Computed values

r2SCAN meta-GGA predicts that the (103) face of RbHf2N3 (I4/mmm, no. 139) has a surface energy σ of 1.45 J/m2.

r²SCAN+rVV10 predicts that the (21-31) surface of Na6SrTh6F30 (R-3) (remark: perhaps lowered by a distortion) has a surface energy σ of 0.90 J/m2.

r2SCAN meta-GGA predicts that the (100) face of Ga2Ge2S5 (Pna2_1, no. 33) has a surface energy σ of 0.40 J/m2.

r2SCAN meta-GGA predicts that the (201) surface of PbIn16Se7S16 (Cm) (remark: may be polar) has a surface energy σ of 0.33 J/m2.

r2SCAN meta-GGA predicts that the (10-12) face of AgZnAl (P-3m1, no. 164) has a surface energy σ of 0.82 J/m2.

r2SCAN meta-GGA predicts that the (100) face of BeSiAs2 (P-4m2, no. 115) (remark: may be polar) has a surface energy σ of 1.14 J/m2.

r2SCAN meta-GGA gives the (221) face of L12 ScAl3 a surface energy σ of 1.50 J/m2.

r²SCAN+rVV10 gives the (103) face of MgAlTe2I (I-42d, no. 122) a surface energy σ of 0.46 J/m2.

r2SCAN meta-GGA predicts that the (11-22) face of Mg3Pt5B (P6_3/mcm, no. 193) (remark: perhaps lowered by a distortion) has a surface energy σ of 1.19 J/m2.

r2SCAN meta-GGA gives the (112) face of Ba2Cu3Ag (Imm2, no. 44) a surface energy σ of 0.56 J/m2.

r²SCAN+rVV10 predicts that the (001) face of HgIn2SnS6 (I4_1/amd, no. 141) has a surface energy σ of 0.41 J/m2.

r²SCAN+rVV10 predicts that the (110) face of Sb3Te2S2 (C2/m, no. 12) (remark: perhaps lowered by a distortion) has a surface energy σ of 0.23 J/m2.

DFT (PBEsol) gives the (211) face of Au2CuAl (Fm-3m, no. 225) a surface energy σ of 1.23 J/m2.

r2SCAN meta-GGA predicts that the (001) face of BaSrGe (Pnma, no. 62) has a surface energy σ of 0.52 J/m2.

r2SCAN meta-GGA predicts that the (130) face of LaIr2Ga3 (Cmcm, no. 63) has a surface energy σ of 1.23 J/m2.

r2SCAN meta-GGA gives the (0001) face of MoHg7As7P6 (R3, no. 146) a surface energy σ of 0.10 J/m2.